Within HSE06, MgTeO$_4$ in #82 (on the lattice of MgSeO4) is found to have an average nearest-neighbor distance of 1.819 angstrom and a mean distance between the tellurium site and the 4 closest atoms of 1.798 angstrom.
Within r2SCAN, K$_2$NaIrH$_6$ in #225 (+1.6% biaxial strain in the (110) plane, other dimensions held) is found to have an average nearest-neighbor distance of 1.987 angstrom, a shortest Ir nearest-neighbour distance of 1.685 angstrom and a longest Ir–neighbour distance in the first coordination sphere of 1.686 angstrom.